Computed values

Si dangling bond backed by two O and one Si near the SiO2/Si(111) interface, 1.4 Å into the amorphous SiO2 from interface 1, total charge 0, reaction: Si-H + HF → Si-F + H2; r2SCAN+rVV10 (remark: one path at one site in one model; not checked against measurements); energy of the reaction's starting structure, taking the isolated uncharged passivated site plus HF in vacuum as zero -0.27 eV; E_TS − [E(neutral passivated site) + E(HF, gas)] 0.70 eV; ΔE_rxn (separated reactants → separated products) -1.56 eV
a Ga dangling bond (backed by three N) near the interface of SiO2 on the polar faces of Al0.25Ga0.75N, 0.6 Å into the Al0.25Ga0.75N from interface 1, the metal face, (0001), of Al0.25Ga0.75N against SiO2, total charge 0, reaction: among the atoms of Ga-H + HF, a step that breaks Ga-H and F-H and forms Al-F and H-H; HISS (remark: one path at one site in one model; an end point may not be fully relaxed; the path dips below its start; not checked against measurements); energy of the reaction's starting structure, taking the isolated uncharged passivated site plus HF in vacuum as zero -0.61 eV